Simulation summary

Compound	System	Theory	Remark	Result
freestanding HfO2 membrane with (-101) faces and 8 cation layers, derived from the monoclinic P21/c polymorph	35 Å² surface cell, 1 HCl added to each of the top and bottom faces	r2SCAN+rVV10	not checked against measurements	mean cation Bader charge in cation layer 1 (counted from the surface, mean of both faces) 2.62 e; mean cation Bader charge in cation layer 2 (counted from the surface, mean of both faces) 2.65 e; mean cation Bader charge in cation layer 3 (counted from the surface, mean of both faces) 2.65 e; mean cation Bader charge in cation layer 4 (counted from the surface, mean of both faces) 2.65 e
unsupported (112) nanosheet comprising 8 cationic layers of t-ZrO2 (P42/nmc)	indexed to lattice parameters 3.6, 3.6 and 5.2 Å, both faces N-substituted, each with 1 × (2 N for 3 O) per 37 Å² cell	r2SCAN+rVV10	not checked against measurements; it may have no barrier to the lower form; only metastable	mean cation Bader charge in cation layer 1 (counted from the face with the higher vacuum level) 2.44 e; mean cation Bader charge in cation layer 2 (counted from the face with the higher vacuum level) 2.58 e; mean cation Bader charge in cation layer 3 (counted from the face with the higher vacuum level) 2.67 e; mean cation Bader charge in cation layer 4 (counted from the face with the higher vacuum level) 2.68 e; mean cation Bader charge in cation layer 5 (counted from the face with the higher vacuum level) 2.69 e; mean cation Bader charge in cation layer 6 (counted from the face with the higher vacuum level) 2.65 e